Computed values

[LAK with a full core hole on r2SCAN geometries] amorphous In-Zn oxide (In:Zn = 2:1), O atom (of a hydroxyl; neighbours In at 2.25 Å (which has 6 O), In at 2.29 Å (6 O), In at 2.30 Å (6 O); H at 0.983 Å; 0.98 Å from the defect) at interstitial H (charge +1; as a hydroxyl; nearest metals Zn at 2.4 Å, In at 2.5 Å, In at 2.6 Å, In at 2.7 Å and Zn at 2.8 Å), 1 eV broadening, energy scale calibrated to ZnO's measured peak (remark: not checked against measurements; a learned potential made the glass): peak cross-section of the O K-edge absorption (1st of 3 peaks) = 1.45 Mb, peak cross-section of the O K-edge absorption (2nd of 3 peaks) = 1.13 Mb, peak cross-section of the O K-edge absorption (3rd of 3 peaks) = 0.34 Mb
[LAK with a full core hole on r2SCAN geometries] amorphous Ga-Zn mixed oxide with a molar Ga-to-Zn ratio of 2:1, O atom (neighbours Ga at 1.84 Å (which has 4 O), Ga at 1.84 Å (5 O), Zn at 2.05 Å (4 O)), undefected host, quenched structure no. 5, broadening width 1 eV, energies corrected to reproduce the experimental peak in ZnO (remark: not checked against measurements; a learned potential made the glass): peak cross-section of the O K-edge absorption (1st of 2 peaks) = 0.94 Mb, peak cross-section of the O K-edge absorption (2nd of 2 peaks) = 0.99 Mb
[r2SCAN with a full core hole] amorphous In2O3, O atom (neighbours In at 2.10 Å (which has 5 O), In at 2.15 Å (5 O), In at 2.17 Å (6 O), In at 2.18 Å (6 O)), undefected host, quenched structure no. 6, broadening width 1 eV, energies corrected to reproduce the experimental peak in ZnO (remark: not checked against measurements; a learned potential made the glass): peak cross-section of the O K-edge absorption (1st of 4 peaks) = 1.30 Mb, peak cross-section of the O K-edge absorption (2nd of 4 peaks) = 0.61 Mb, peak cross-section of the O K-edge absorption (3rd of 4 peaks) = 0.66 Mb, peak cross-section of the O K-edge absorption (4th of 4 peaks) = 0.39 Mb
[r2SCAN with a full core hole] amorphous Ga-Zn oxide (Ga:Zn = 1:1), O atom (neighbours Ga at 1.84 Å (which has 4 O), Zn at 1.89 Å (4 O), Zn at 2.07 Å (4 O)), defect-free, quenched sample 7, 1 eV broadening, energy scale calibrated to ZnO's measured peak (remark: not checked against measurements; a learned potential made the glass): peak cross-section of the O K-edge absorption (1st of 4 peaks) = 1.02 Mb, peak cross-section of the O K-edge absorption (2nd of 4 peaks) = 1.05 Mb, peak cross-section of the O K-edge absorption (3rd of 4 peaks) = 0.78 Mb, peak cross-section of the O K-edge absorption (4th of 4 peaks) = 0.38 Mb
[r2SCAN with a full core hole] amorphous InGaZnO4 (cooled at 270 K/ps), O atom (neighbours In at 2.03 Å (which has 5 O), In at 2.04 Å (5 O), In at 2.36 Å (6 O); 3.99 Å from the defect) at an O vacancy (charge 0; the missing O was bonded to 1 In, 1 Ga and 2 Zn; nearest metals In at 1.6 Å, Zn at 1.8 Å, Ga at 2.3 Å, Zn at 2.8 Å and Ga at 3.4 Å), 1 eV broadening, energy scale calibrated to ZnO's measured peak (remark: not checked against measurements; a learned potential made the glass): peak cross-section of the O K-edge absorption (1st of 3 peaks) = 0.92 Mb, peak cross-section of the O K-edge absorption (2nd of 3 peaks) = 0.88 Mb, peak cross-section of the O K-edge absorption (3rd of 3 peaks) = 0.49 Mb
[r2SCAN with a full core hole] amorphous In-Ga-Zn-O (In:Ga:Zn = 3:2:1), O atom (neighbours Ga at 1.84 Å (which has 4 O), Ga at 1.86 Å (4 O), Zn at 2.13 Å (4 O), In at 2.62 Å (6 O)), undefected host, quenched structure no. 3, broadening width 1 eV, energies corrected to reproduce the experimental peak in ZnO (remark: not checked against measurements; a learned potential made the glass): peak cross-section of the O K-edge absorption (1st of 3 peaks) = 0.80 Mb, peak cross-section of the O K-edge absorption (2nd of 3 peaks) = 1.19 Mb, peak cross-section of the O K-edge absorption (3rd of 3 peaks) = 0.46 Mb
[LAK with a full core hole on r2SCAN geometries] amorphous In-Ga-Zn oxide (In:Ga:Zn = 1:3:2), O atom (neighbours Ga at 1.85 Å (which has 4 O), Zn at 2.07 Å (5 O), In at 2.09 Å (5 O); 2.43 Å from the defect) at an O vacancy (charge +2; the missing O was bonded to 1 In and 2 Ga; nearest metals Ga at 2.4 Å, In at 2.5 Å, Ga at 2.5 Å, Zn at 2.9 Å and Zn at 3.3 Å), 1 eV broadening, energy scale calibrated to ZnO's measured peak (remark: not checked against measurements; a learned potential made the glass): peak cross-section of the O K-edge absorption (1st of 3 peaks) = 1.02 Mb, peak cross-section of the O K-edge absorption (2nd of 3 peaks) = 1.03 Mb, peak cross-section of the O K-edge absorption (3rd of 3 peaks) = 0.60 Mb
[r2SCAN with a full core hole] amorphous In-Zn mixed oxide with a molar In-to-Zn ratio of 1:5, O atom (neighbours Zn at 1.90 Å (which has 3 O), Zn at 1.94 Å (4 O), Zn at 1.98 Å (4 O), Zn at 2.03 Å (4 O); 3.02 Å from the defect) at an O vacancy (charge 0; the missing O was bonded to 1 In and 3 Zn; nearest metals In at 2.1 Å, Zn at 2.2 Å, Zn at 2.5 Å, Zn at 2.7 Å and Zn at 3.1 Å), 1 eV smearing, energy calibration from the experimental ZnO peak position (remark: not checked against measurements; a learned potential made the glass; it may ionize in a larger cell): peak cross-section of the O K-edge absorption (the only peak) = 1.07 Mb
[r2SCAN with a full core hole] amorphous In-Ga-Zn-O (In:Ga:Zn = 5:1:3), O atom (neighbours Ga at 1.80 Å (which has 4 O), In at 2.18 Å (6 O), In at 2.19 Å (6 O)), undefected host, quenched structure no. 6, broadening width 1 eV, energies corrected to reproduce the experimental peak in ZnO (remark: not checked against measurements; a learned potential made the glass): peak cross-section of the O K-edge absorption (1st of 3 peaks) = 1.18 Mb, peak cross-section of the O K-edge absorption (2nd of 3 peaks) = 0.72 Mb, peak cross-section of the O K-edge absorption (3rd of 3 peaks) = 0.33 Mb
[r2SCAN with a full core hole] amorphous In-Ga mixed oxide with a molar In-to-Ga ratio of 2:1, O atom (neighbours In at 2.06 Å (which has 4 O), In at 2.06 Å (5 O), In at 2.12 Å (6 O)), undefected host, quenched structure no. 7, broadening width 1 eV, energies corrected to reproduce the experimental peak in ZnO (remark: not checked against measurements; a learned potential made the glass): peak cross-section of the O K-edge absorption (1st of 4 peaks) = 0.98 Mb, peak cross-section of the O K-edge absorption (2nd of 4 peaks) = 0.68 Mb, peak cross-section of the O K-edge absorption (3rd of 4 peaks) = 0.84 Mb, peak cross-section of the O K-edge absorption (4th of 4 peaks) = 0.46 Mb
[LAK with a full core hole on r2SCAN geometries] amorphous In-Ga-Zn oxide (In:Ga:Zn = 1:1:2), O atom (neighbours Ga at 1.90 Å (which has 4 O), Zn at 2.20 Å (4 O), In at 2.24 Å (6 O), In at 2.25 Å (5 O)), defect-free, quenched sample 7, 1 eV broadening, energy scale calibrated to ZnO's measured peak (remark: not checked against measurements; a learned potential made the glass): peak cross-section of the O K-edge absorption (1st of 3 peaks) = 1.49 Mb, peak cross-section of the O K-edge absorption (2nd of 3 peaks) = 0.65 Mb, peak cross-section of the O K-edge absorption (3rd of 3 peaks) = 0.49 Mb
[LAK with a full core hole on r2SCAN geometries] amorphous In-Ga-Zn-O (In:Ga:Zn = 3:1:1), O atom (neighbours Ga at 1.86 Å (which has 4 O), In at 2.06 Å (4 O), In at 2.18 Å (6 O)), undefected host, quenched structure no. 5, broadening width 1 eV, energies corrected to reproduce the experimental peak in ZnO (remark: not checked against measurements; a learned potential made the glass): peak cross-section of the O K-edge absorption (1st of 3 peaks) = 1.01 Mb, peak cross-section of the O K-edge absorption (2nd of 3 peaks) = 0.87 Mb, peak cross-section of the O K-edge absorption (3rd of 3 peaks) = 0.53 Mb
[LAK with a full core hole on r2SCAN geometries] amorphous In-Ga-Zn-O (In:Ga:Zn = 1:2:1), mean spectrum of 8 random O atoms, undefected host, quenched structure no. 5, broadening width 1 eV, energies corrected to reproduce the experimental peak in ZnO (remark: not checked against measurements; a learned potential made the glass): peak cross-section of the O K-edge absorption (the only peak) = 0.93 Mb
[r2SCAN with half a core hole] amorphous In-Ga-Zn-O (In:Ga:Zn = 1:4:1), O atom (of a hydroxyl; neighbours Zn at 1.91 Å (which has 4 O), In at 2.18 Å (6 O); H at 0.973 Å; 0.97 Å from the defect) at interstitial H (charge +1; as a hydroxyl; nearest metals Zn at 2.4 Å, Ga at 2.6 Å, In at 2.7 Å, Ga at 2.9 Å and Ga at 3.3 Å), 1 eV smearing, energy calibration from the experimental ZnO peak position (remark: not checked against measurements; a learned potential made the glass): peak cross-section of the O K-edge absorption (1st of 3 peaks) = 0.90 Mb, peak cross-section of the O K-edge absorption (2nd of 3 peaks) = 1.33 Mb, peak cross-section of the O K-edge absorption (3rd of 3 peaks) = 0.48 Mb
[LAK with a full core hole on r2SCAN geometries] amorphous In-Zn mixed oxide with a molar In-to-Zn ratio of 1:2, O atom (neighbours Zn at 1.92 Å (which has 4 O), Zn at 1.94 Å (4 O), In at 2.09 Å (5 O), Zn at 2.10 Å (5 O)), undefected host, quenched structure no. 4, broadening width 1 eV, energies corrected to reproduce the experimental peak in ZnO (remark: not checked against measurements; a learned potential made the glass): peak cross-section of the O K-edge absorption (1st of 3 peaks) = 1.13 Mb, peak cross-section of the O K-edge absorption (2nd of 3 peaks) = 0.65 Mb, peak cross-section of the O K-edge absorption (3rd of 3 peaks) = 0.39 Mb
[r2SCAN with a full core hole] amorphous In-Ga mixed oxide with a molar In-to-Ga ratio of 1:2, O atom (neighbours Ga at 1.79 Å (which has 4 O), In at 2.02 Å (5 O), In at 2.12 Å (6 O)), undefected host, quenched structure no. 3, broadening width 1 eV, energies corrected to reproduce the experimental peak in ZnO (remark: not checked against measurements; a learned potential made the glass): peak cross-section of the O K-edge absorption (1st of 3 peaks) = 0.99 Mb, peak cross-section of the O K-edge absorption (2nd of 3 peaks) = 0.71 Mb, peak cross-section of the O K-edge absorption (3rd of 3 peaks) = 0.91 Mb
[r2SCAN with half a core hole] amorphous In-Ga-Zn-O (In:Ga:Zn = 1:3:6), O atom (neighbours Zn at 1.92 Å (which has 4 O), Zn at 1.94 Å (5 O), Zn at 1.97 Å (5 O), Zn at 2.01 Å (5 O)), undefected host, quenched structure no. 5, broadening width 1 eV, energies corrected to reproduce the experimental peak in ZnO (remark: not checked against measurements; a learned potential made the glass): peak cross-section of the O K-edge absorption (1st of 2 peaks) = 1.03 Mb, peak cross-section of the O K-edge absorption (2nd of 2 peaks) = 0.75 Mb
[LAK with a full core hole on r2SCAN geometries] amorphous In-Ga-Zn-O (In:Ga:Zn = 2:1:1), O atom (neighbours Ga at 1.82 Å (which has 4 O), In at 2.13 Å (6 O), In at 2.31 Å (5 O); 2.36 Å from the defect) at an O vacancy (charge 0; the missing O was bonded to 2 Ga and 1 Zn; nearest metals Ga at 1.4 Å, Ga at 1.5 Å, Zn at 2.1 Å, Ga at 2.8 Å and Ga at 3.7 Å), 1 eV smearing, energy calibration from the experimental ZnO peak position (remark: not checked against measurements; a learned potential made the glass): peak cross-section of the O K-edge absorption (the only peak) = 1.12 Mb
[LAK with a full core hole on r2SCAN geometries] amorphous Ga2O3, O atom (neighbours Ga at 1.83 Å (which has 4 O), Ga at 1.89 Å (5 O), Ga at 2.01 Å (6 O)), undefected host, quenched structure no. 6, broadening width 1 eV, energies corrected to reproduce the experimental peak in ZnO (remark: not checked against measurements; a learned potential made the glass): peak cross-section of the O K-edge absorption (1st of 2 peaks) = 1.25 Mb, peak cross-section of the O K-edge absorption (2nd of 2 peaks) = 0.87 Mb
[r2SCAN with half a core hole] amorphous Ga-Zn oxide (Ga:Zn = 1:2), O atom (neighbours Ga at 1.86 Å (which has 4 O), Zn at 1.93 Å (4 O), Zn at 1.95 Å (4 O)), defect-free, quenched sample 4, 1 eV broadening, energy scale calibrated to ZnO's measured peak (remark: not checked against measurements; a learned potential made the glass): peak cross-section of the O K-edge absorption (1st of 3 peaks) = 1.06 Mb, peak cross-section of the O K-edge absorption (2nd of 3 peaks) = 1.08 Mb, peak cross-section of the O K-edge absorption (3rd of 3 peaks) = 0.47 Mb
[LAK with a full core hole on r2SCAN geometries] amorphous In-Ga-Zn-O (In:Ga:Zn = 2:1:3), O atom (neighbours Ga at 1.77 Å (which has 4 O), Zn at 1.88 Å (4 O), Zn at 1.97 Å (4 O)), undefected host, quenched structure no. 2, broadening width 1 eV, energies corrected to reproduce the experimental peak in ZnO (remark: not checked against measurements; a learned potential made the glass): peak cross-section of the O K-edge absorption (1st of 2 peaks) = 1.13 Mb, peak cross-section of the O K-edge absorption (2nd of 2 peaks) = 0.53 Mb
[r2SCAN with a full core hole] amorphous In-Ga oxide (In:Ga = 1:5), O atom (of a hydroxyl; neighbours Ga at 2.10 Å (which has 6 O), In at 2.13 Å (6 O), In at 2.33 Å (5 O); H at 0.980 Å; 0.98 Å from the defect) at interstitial H (charge +1; as a hydroxyl; nearest metals Ga at 2.3 Å, In at 2.4 Å, Ga at 2.5 Å, In at 2.7 Å and Ga at 2.8 Å), 1 eV broadening, energy scale calibrated to ZnO's measured peak (remark: not checked against measurements; a learned potential made the glass): peak cross-section of the O K-edge absorption (1st of 3 peaks) = 0.60 Mb, peak cross-section of the O K-edge absorption (2nd of 3 peaks) = 1.41 Mb, peak cross-section of the O K-edge absorption (3rd of 3 peaks) = 1.11 Mb
[LAK with a full core hole on r2SCAN geometries] amorphous In-Ga-Zn oxide (In:Ga:Zn = 3:1:2), O atom (of a hydroxyl; neighbours In at 2.21 Å (which has 5 O), In at 2.26 Å (6 O), In at 2.37 Å (6 O); H at 0.966 Å; 0.97 Å from the defect) at interstitial H (charge +1; as a hydroxyl; nearest metals Ga at 2.7 Å, In at 2.8 Å, In at 2.8 Å, In at 2.8 Å and Zn at 2.9 Å), 1 eV broadening, energy scale calibrated to ZnO's measured peak (remark: not checked against measurements; a learned potential made the glass; includes a lasting rearrangement of the glass): peak cross-section of the O K-edge absorption (1st of 3 peaks) = 1.28 Mb, peak cross-section of the O K-edge absorption (2nd of 3 peaks) = 0.70 Mb, peak cross-section of the O K-edge absorption (3rd of 3 peaks) = 0.54 Mb
[r2SCAN with half a core hole] amorphous Ga-Zn mixed oxide with a molar Ga-to-Zn ratio of 1:5, O atom (neighbours Ga at 1.80 Å (which has 4 O), Zn at 1.89 Å (4 O), Zn at 1.90 Å (4 O)), undefected host, quenched structure no. 3, broadening width 1 eV, energies corrected to reproduce the experimental peak in ZnO (remark: not checked against measurements; a learned potential made the glass): peak cross-section of the O K-edge absorption (1st of 2 peaks) = 1.52 Mb, peak cross-section of the O K-edge absorption (2nd of 2 peaks) = 0.52 Mb